DFT results

We ran r2SCAN on a Ga atom (bonded to 4 O; 3.53 Å from the defect) at an O vacancy holding one H (charge +1; as H on metal; the missing O was bonded to 2 In, 1 Ga and 1 Zn; nearest metals Zn at 1.8 Å, In at 2.0 Å, In at 2.1 Å, Ga at 2.8 Å and Ga at 3.5 Å) in amorphous In-Ga-Zn-O (In:Ga:Zn = 3:1:2) (remark: such values missed their lab check; a learned potential made the glass) and found that its ⁷¹Ga quadrupole coupling C_Q (eQV_zz/h) is 18.7 MHz and its quadrupolar asymmetry is 0.65.
When a Ga atom (bonded to 5 O; 2.92 Å from the defect) at interstitial H (charge +1; as a hydroxyl; nearest metals In at 2.3 Å, Ga at 2.6 Å, In at 2.6 Å, In at 2.7 Å and Ga at 2.9 Å) in amorphous In-Ga-Zn-O (In:Ga:Zn = 2:2:1) is calculated with HSE06 on r2SCAN geometries (remark: such values missed their lab check; a learned potential made the glass), the ⁷¹Ga quadrupole coupling C_Q (eQV_zz/h) is 13.2 MHz.
When a Ga atom (bonded to 5 O at 1.86 to 2.11 Å) in InGaZnO₄ (amorphous, quench rate = 270 K/ps) (non-defective cell, melt-quench realization 5) is calculated with r2SCAN with semicore states (remark: such values missed their lab check; a learned potential made the glass), the ⁷¹Ga quadrupole coupling C_Q (eQV_zz/h) is 27.1 MHz.
When a Ga atom (bonded to 4 O; 3.01 Å from the defect) at an O vacancy holding two H (charge +2; as one H on metal and a hydroxyl; the missing O was bonded to 2 In, 1 Ga and 1 Zn; nearest metals Ga at 1.8 Å, In at 2.2 Å, Zn at 2.5 Å, In at 2.5 Å and In at 3.6 Å) in amorphous In-Ga-Zn-O (In:Ga:Zn = 2:3:1) is calculated with HSE06 on r2SCAN geometries (remark: such values missed their lab check; a learned potential made the glass; the sign means little, as η is near 1), the ⁷¹Ga quadrupole coupling C_Q (eQV_zz/h) is 11.1 MHz.